Simulation summary

MgMn2HgTe4 [Pm] | DFT (r2SCAN) (remark: not the ground state) | mean bond length between the Mn site and its 4 nearest neighbours 2.759 Å
monoclinic manganese bismuth iodide (Mn3BiI3) [Pm, No. 6] | DFT-PBEsol (remark: not the ground state) | mean bond length between the Mn site and its 4 nearest neighbours 2.730 Å